Crystal, Symmetry, Functional, Calculated smallest direct gap [eV]
lithium scandium oxide, "P-6m2, #187", SCAN, 3.522